Computed values

r²SCAN+rVV10 gives CsPbPuS3 [P21/m] a cell volume per atom of 31 A^3/atom.
DD-RSH-CAM gives an interstitial hydrogen atom in Zn5Te4S [Imm2, no. 44] a (+/-) transition level above the valence band of 1.27 eV and a (+/-) transition level below the conduction band of 1.09 eV.
HSE06 predicts that a (110)-oriented surface of CuNa2KO2 [I4mm, no. 107] (top layer a half-occupied layer of Na, then KCuO2, from the bulk band edges) has an electron affinity of -0.6 eV.
HSE06 predicts that a phosphorus-on-silicon substitution in MgSi2B12 [Pnma, no. 62] (Wyckoff site 4c, atomic coordinates 0.42, 0.25, 0.1) has a (+/0) donor level above the valence band of 2.55 eV and a (+/0) donor level below the conduction band of 0.09 eV.
r2SCAN gives the (100) surface of Zn(N3)2 [C2] (ending in N over N, N and Zn) a shift of the outer N atoms toward the vacuum, relative to the slab midplane of -1.38 Å.
r2SCAN gives a (110)-oriented surface of Mg3CuO4 [Pm-3m, no. 221] (top layer Mg2O2, then CuMgO2) a workfunction of 3.3 eV.
HSE06 predicts that Cl on O's site in ZnMo2O7 [P21] (site 2a at 0.25 0.79 0.41) has a (+/0) donor level above the valence band of 3.25 eV, a (+/0) donor level below the conduction band of 1.60 eV, a (0/-) acceptor level above the valence band of 4.76 eV and a (0/-) acceptor level below the conduction band of 0.09 eV.
r²SCAN with HSE06 band edges gives Co on Ge's site in CaGe2O5 [Pbam] (site 4e at 0 0 0.25, in the growth that favours it most) a charge-state +1 formation energy (EF at the VB maximum) of -0.48 eV, a charge-state 0 formation energy (EF at the VB maximum) of 0.68 eV, a charge-state -1 formation energy (EF at the VB maximum) of 3.12 eV and a charge-state -2 formation energy (EF at the VB maximum) of 7.64 eV.
r²SCAN with HSE06 band edges gives Se on S's site in Cu2CdGeSe3S [Cm] (in the growth that favours it most) a formation energy ΔEf with the Fermi level at the center of the bandgap of -0.05 eV.
r²SCAN+rVV10 gives the (11-2) surface of AsTeSe [C2/m] (ending in AsTeSe over AsTeSe, from the bulk band edges) an IP of 4.9 eV.
HSE06 gives F(i) diffusion in diamond-cubic Si (charge state -1) (remark: not checked against measurements) a migration barrier in all three dimensions of 0.62 eV.
r²SCAN+rVV10 predicts that a (0001)-oriented surface of 4Hb-TaS2 [P63/mmc, no. 194] (top layer S, then Ta and S) has a mean E_surf of 0.21 J m-2, a cleavage energy Ecl of 26.8 meV/Å^2 and an average tensile surface stress (τ11 + τ22)/2 of 0.0 N/m.
r²SCAN with HSE06 band edges gives a missing lanthanum atom in GaLaOS2 [Pbcm, no. 57] (in the growth limit that most favours this defect) (remark: further charges may be stable) a formation energy ΔEf with the Fermi level at the center of the bandgap of 0.33 eV.
r2SCAN gives a (110)-oriented surface of chalcopyrite MgSiAs2 (top layer As, then MgSi, from the bulk band edges) an IP of 5.3 eV.
HSE06 predicts that the complex formed by a titanium-on-gallium substitution and a zirconium-on-gallium substitution in beta-Ga2O3 has an association energy (energy cost of separating the pair) for Ti(Ga)^• + Zr(Ga)^• ⇌ (Ti(Ga)–Zr(Ga))^•• of -0.29 eV and an association energy (energy cost of separating the pair) for Ti(Ga)^× + Zr(Ga)^• ⇌ (Ti(Ga)–Zr(Ga))^• of 0.09 eV.
r²SCAN on a learned potential's paths predicts that Ni(i) diffusion in HfNi2Sb [P63/mmc, no. 194] (path: the easiest that leads in all three directions) has a 3D migration barrier of 3.32 eV.